Simulation summary

According to DFT (PBEsol), a neutral N interstitial (N$_{i}$) in Na$_{3}$BN$_{2}$ (P2$_{1}$/c, No. 14) (24-atom cell, chemical potentials of the pure elements) has a ΔE$_{f}$ of 2.3 eV.